tetragonal (P42/nmc) ZrO2 with Si on 12.5% of the cation sites, with the dopants filling adjacent cation planes in turn, normal to the polar phase's c axis, stress-free, Zr28Si4O64 cell / DFT-r2SCAN (remark: the same calculation in r2SCAN+rVV10 missed its lab check; the monoclinic phase is strongly distorted) / energy difference from the monoclinic phase, E − E_monoclinic: -76.6 meV per formula unit